First-principles data

- manganese interstitial in amorphous InGaZnO4, defect charge +3, ensemble average over cells: r2SCAN (remark: a learned potential made the glass) Bader charge of Mn (at the transition state of migration) 1.73 e, net spin moment (at the transition state of migration) 4 μB, distance from Mn to its nearest atom (at the transition state of migration) 1.78 Å, strain energy of the glass (at the transition state of migration) 6.69 eV